DFT results

crystal & case & theory & remark & result \\
\hline
clean Ge(100)-p(2×2) with buckled dimers & surface Ge atom (bonded to H and 3 Ge; 0.5 Å below the adsorbate-free surface's top heavy atom; one of 2 alike) beside the adsorbed product of the step H2 → H* + H* (H2 dissociates at a bond to H), θ = 0.78 nm⁻² & r2SCAN ΔSCF on r2SCAN+rVV10 geometries & a 3p hole stands in for the 3d one; the product may have lower forms & core-level Ge 3d5/2 binding energy (from the vacuum level of the adsorbate-free surface, calibrated to one measured line) 33.82 eV; core-level Ge 3d5/2 binding-energy shift (relative to the substrate's own line) 0.02 eV; initial-state part of the Ge 3d5/2 shift (relative to the substrate's own line) -0.19 eV; final-state (screening) part of the Ge 3d5/2 shift (relative to the substrate's own line) 0.21 eV \\
pristine Si$_{0.5}$Ge$_{0.5}$(100) with buckled dimers in a p(2×2) arrangement & surface Ge atom (bonded to 3 Si, and to B of the adsorbate; 0.4 Å below the adsorbate-free surface's top heavy atom) beside reacted BF3 (split into BF2 (on Ge) and F (on Si)), θ = 0.82 nm⁻² & HSE06 ΔSCF on r2SCAN+rVV10 geometries & its lab check passed, but had no case like this; one random arrangement of the alloy; a 3p hole stands in for the 3d one; other products may be lower & core-level Ge 3d5/2 binding energy (from the vacuum level of the adsorbate-free surface, calibrated to one measured line) 34.12 eV; core-level Ge 3d5/2 binding-energy shift (relative to the substrate's own line) 0.18 eV \\